YbPo (Fm-3m), n-type carriers by HSE06 + SOC → Seebeck coefficient at 900 K and a carrier concentration of 1e+18 cm⁻³ -162 μV K⁻¹